| Crystal | Symmetry | System | Theory | Calculated minimum vertical band gap [eV] |
|---|---|---|---|---|
| LiIrSe2 | P-3m1 | keeping the LiIrS2 lattice | GGA-PBEsol | 0.807 |